Computed values

## ordered Sr0.8Ca0.2O in C2/m, #12
hybrid DFT (HSE06) results
calculated band gap: 4.86 eV

## Li11Pd4 in P-6m2
DFT (r2SCAN) results
calculated band gap: 0.00 eV

## Tl2Cd3(CN2)4 in P-3m1
hybrid DFT (HSE06) results
calculated band gap: 2.12 eV

## PtCs2As2 in Cmcm, #63
HSE06 with spin-orbit coupling results
calculated band gap: 1.52 eV